Simulation summary

Calculations on the (V_O–Ba_Hf) defect complex in monoclinic HfO2 (No. 14) (oxygen site having 3 hafnium neighbours, mean distance 2.08 Å, excess of spin-up over spin-down worth 0 μB at charge +2 and 1 μB at charge +1) with HSE (remark: one charge is never the lowest (negative U)) yield a mass-weighted lattice relaxation ΔQ between the +2 and +1 charge states of 5.08 amu^½ Å and a maximum ionic displacement between the +2 and +1 charge states of 0.77 Å.
Calculations on Ru_Zn in wurtzite ZnO (net spin moment: 0 μB for charge +2, 1 μB for charge +1, metastable defect configuration for charge +1) with DD-r2SCAN yield a mass-weighted lattice relaxation ΔQ between the +2 and +1 charge states of 2.38 amu^½ Å and a maximum ionic displacement between the +2 and +1 charge states of 0.20 Å.
Calculations on the (V_N–As_N) defect complex in wurtzite GaN (No. 186) (spin-polarized, total moment 1 μB at charge state 0 and 0 μB at charge state -1) with HSE yield a mass-weighted lattice relaxation ΔQ between the 0 and -1 charge states of 2.59 amu^½ Å and a maximum ionic displacement between the 0 and -1 charge states of 0.17 Å.
Calculations on Sb_Si in sinoite (Si2N2O) (net spin moment: 1 μB for charge -2, 0 μB for charge -3, metastable defect configuration for charge -2) with HISS (remark: one charge is never the lowest (negative U); the same atoms are lower as another defect) yield a mass-weighted lattice relaxation ΔQ between the -2 and -3 charge states of 3.20 amu^½ Å and a maximum ionic displacement between the -2 and -3 charge states of 0.50 Å.
Calculations on Cu_Ti in rutile TiO2 (No. 136) (net spin moment: 5 μB for charge +2, 4 μB for charge +1, metastable defect configuration for charge +1) with HSE (remark: the same atoms are lower as another defect; depends on the cell's size) yield a mass-weighted lattice relaxation ΔQ between the +2 and +1 charge states of 3.41 amu^½ Å and a maximum ionic displacement between the +2 and +1 charge states of 0.22 Å.
Calculations on Ni_i in alpha-Al2O3 (spin-polarized, total moment 2 μB at charge state +2 and 1 μB at charge state +1) with DD-r2SCAN yield a mass-weighted lattice relaxation ΔQ between the +2 and +1 charge states of 1.35 amu^½ Å and a maximum ionic displacement between the +2 and +1 charge states of 0.12 Å.
Calculations on Na_In in zinc-blende InP (No. 216) (spin-polarized, total moment 1 μB at charge state -1 and 0 μB at charge state -2) with HISS yield a mass-weighted lattice relaxation ΔQ between the -1 and -2 charge states of 3.88 amu^½ Å and a maximum ionic displacement between the -1 and -2 charge states of 0.34 Å.